Formula  Symmetry  Method  Remark  ⟨d⟩ from the Cu site to its 2 NNs [angstrom]
H4CuO2Cl2  C2/m, No. 12  DFT-PBEsol  not the ground state  1.908